Q: What does HSE12s give for AgHf₃ in P4/mmm, no. 123?
A: The C33 is 153.2 GPa, the C44 is 69.37 GPa, the Poisson's ratio (Voigt–Reuss–Hill average) is 0.274, the polycrystalline P-wave velocity is 3.824 km/s, the transverse wave speed cT in a polycrystalline solid is 2.135 km/s and the Debye characteristic temperature from elastic data is 254.8 K.

Q: What does HSE06 hybrid DFT give for LaZn₂S₃ in P3̄m1, no. 164?
A: The C33 is 157.8 GPa, the C44 is 33.92 GPa, the Poisson's ratio (Voigt–Reuss–Hill average) is 0.319, the polycrystalline P-wave velocity is 4.876 km/s, the transverse wave speed cT in a polycrystalline solid is 2.512 km/s and the Debye characteristic temperature from elastic data is 311.9 K.

Q: What does DFT (PBEsol) give for ZrY₂N₃ in I4/mmm, no. 139?
A: The C33 is 422.9 GPa, the C44 is 134.9 GPa, the Poisson's ratio (Voigt–Reuss–Hill average) is 0.205, the polycrystalline P-wave velocity is 7.785 km/s, the transverse wave speed cT in a polycrystalline solid is 4.744 km/s and the Debye characteristic temperature from elastic data is 658.0 K.

Task: estimate the optB88-vdW result for PoGa₂S₄ in I4/m, no. 87.
Answer: C33 95.48 GPa, C44 18.45 GPa, highest Γ-point phonon frequency of the simulation cell 379.5 1/cm, Poisson's ratio (Voigt–Reuss–Hill average) 0.192, polycrystalline P-wave velocity 3.459 km/s and transverse wave speed cT in a polycrystalline solid 2.136 km/s

Q: What does DFT (PBEsol) give for MoTaN₂ in P321, no. 150?
A: The C33 is 613.8 GPa, the C44 is 132.8 GPa, the Poisson's ratio (Voigt–Reuss–Hill average) is 0.351, the polycrystalline P-wave velocity is 6.364 km/s, the transverse wave speed cT in a polycrystalline solid is 3.053 km/s and the Debye characteristic temperature from elastic data is 460.5 K.

Task: estimate the DFT (PBEsol) result for ScHfSnN in P-6m2.
Answer: C33 250.6 GPa, C44 92.01 GPa, Poisson's ratio (Voigt–Reuss–Hill average) 0.238, polycrystalline P-wave velocity 5.322 km/s, transverse wave speed cT in a polycrystalline solid 3.119 km/s and Debye characteristic temperature from elastic data 405.9 K

Q: What does DFT (PBEsol) give for CaMgCu in I4mm?
A: The C33 is 56.52 GPa, the C44 is 27.19 GPa, the polarization-averaged intraband plasma energy is 5.323 eV, the intraband plasma energy for polarisation parallel to the basal plane is 5.482 eV, the c-axis Drude plasma frequency is 4.990 eV and the ρ × λ (directional average) is 12.40 10⁻¹⁶ Ω m².

Task: estimate the HSE06 hybrid DFT result for Ag₃Ir₂ in R3̄m, no. 166.
Answer: C33 264.3 GPa, C44 36.60 GPa, Poisson's ratio (Voigt–Reuss–Hill average) 0.337, polycrystalline P-wave velocity 4.288 km/s, transverse wave speed cT in a polycrystalline solid 2.124 km/s and Debye characteristic temperature from elastic data 283.4 K

Q: What does DFT (PBEsol) give for ZnNi₂Y in P6₃/mmc, no. 194?
A: The C33 is 123.4 GPa, the C44 is 38.69 GPa, the Poisson's ratio (Voigt–Reuss–Hill average) is 0.309, the polycrystalline P-wave velocity is 4.679 km/s, the transverse wave speed cT in a polycrystalline solid is 2.461 km/s and the Debye characteristic temperature from elastic data is 326.7 K.

Q: What does DFT (PBEsol) give for SnAgAuPd₂ in P3m1, no. 156?
A: The C33 is 214.8 GPa, the C44 is 19.49 GPa, the polarization-averaged intraband plasma energy is 6.259 eV, the intraband plasma energy for polarisation parallel to the basal plane is 6.613 eV, the c-axis Drude plasma frequency is 5.483 eV and the ρ × λ (directional average) is 10.53 10⁻¹⁶ Ω m².

Q: What does rVV10 give for Ti2Mo2SSe7 in P3m1?
A: The C33 is 51.34 GPa, the C44 is 7.96 GPa and the Poisson's ratio (Voigt–Reuss–Hill average) is 0.292.

Task: estimate the HSE06 hybrid DFT result for BiAgMg in P4/nmm, no. 129.
Answer: C33 75.79 GPa, C44 8.97 GPa, Poisson's ratio (Voigt–Reuss–Hill average) 0.392, polycrystalline P-wave velocity 2.936 km/s, transverse wave speed cT in a polycrystalline solid 1.239 km/s and Debye characteristic temperature from elastic data 145.2 K

Task: estimate the DFT (PBEsol) result for Ti4BN3 in R-3m.
Answer: C33 464.4 GPa, C44 206.3 GPa, Poisson's ratio (Voigt–Reuss–Hill average) 0.239, polycrystalline P-wave velocity 9.730 km/s, transverse wave speed cT in a polycrystalline solid 5.696 km/s and Debye characteristic temperature from elastic data 881.1 K

Q: What does HSE06 hybrid DFT give for Sn₄Cu₂Pd in R3̄m, no. 166?
A: The C33 is 131.3 GPa, the C44 is 35.02 GPa, the Poisson's ratio (Voigt–Reuss–Hill average) is 0.340, the polycrystalline P-wave velocity is 3.820 km/s, the transverse wave speed cT in a polycrystalline solid is 1.882 km/s and the Debye characteristic temperature from elastic data is 229.6 K.

Q: What does DFT (PBEsol) give for NaTlAg2Te2 in P-3m1?
A: The C33 is 22.69 GPa, the C44 is 12.89 GPa, the Poisson's ratio (Voigt–Reuss–Hill average) is 0.307, the polycrystalline P-wave velocity is 2.696 km/s, the transverse wave speed cT in a polycrystalline solid is 1.423 km/s and the Debye characteristic temperature from elastic data is 157.9 K.

Q: What does DFT (PBEsol) give for ordered Mg₀.₅Zn₁.₅Pt in P6/mmm, no. 191?
A: The C33 is 303.1 GPa, the C44 is 53.42 GPa, the Poisson's ratio (Voigt–Reuss–Hill average) is 0.354, the polycrystalline P-wave velocity is 4.220 km/s, the transverse wave speed cT in a polycrystalline solid is 2.008 km/s and the Debye characteristic temperature from elastic data is 267.3 K.